Computed values

When Ba6NNa2P (P-3m1) is calculated with PET-OMat-S (machine-learned potential), the formation enthalpy is -0.36 eV per atom.
We ran HSE06 on the (10-10) Pb3S2Se4Sn3 surface (P-3m1) (7.3 Å thick) (remark: doubtful: it includes the strain energy of another functional's geometry) and found that its surface energy γ is 0.23 J m⁻².
When the (11-20) surface of Ba2Pd6AlSb (R-3m) (6.8 Å film) is calculated with SevenNet-0 (machine-learned potential) (remark: doubtful: the cells may differ in a second way, such as a distortion that only some of them made, so their differences needn't come from the stated change), the surface energy γ is 0.67 J m⁻².
We ran HSE06 on Ga5AlN4P2 (R3) and found that its calculated width of the largest electronic gap close to EF is 1.369 eV and its calculated energy gap between occupied and unoccupied states is 1.369 eV.
When a neutral Ba interstitial in Ba8Bi5Se (I-4) (28-atom cell) is calculated with TPSS, the DOS within ~0.4 eV of EF is 0.062 states/eV per atom.
We ran HSE06 on the (100) surface of PdNiP (P4/nmm) (14.3 Å film) and found that its calculated bandgap is 0.00 eV.
We ran rSCAN on CuAlSTe (Cc) and found that its calculated bandgap is 1.82 eV.
We ran r2SCAN on ordered Ta0.75Nb0.25B (Pm-3m) and found that its formation enthalpy is -0.71 eV per atom.
When the (110) ordered SnAs0.8P0.2 surface (I4/mmm) (11.3 Å thick) is calculated with r2SCAN+SOC, the work function is 4.55 eV.
When GeSbTe3 (C2/m) is calculated with PBEsol, the formation enthalpy is -0.07 eV per atom.
We ran HSE06 on the (110) Co7Rh3 surface (Amm2) (5.8 Å thick) and found that its DOS within ~0.2 eV of EF is 0.267 states/eV per atom, its spin polarization around the Fermi energy is -18.37 % and its largest single-site spin moment (m_max) is 2.267 Bohr magnetons.
When the (001) surface of Mn2Ni4Zn3 (C2/m) (14.7 Å film) is calculated with AM05, the work function is 3.83 eV.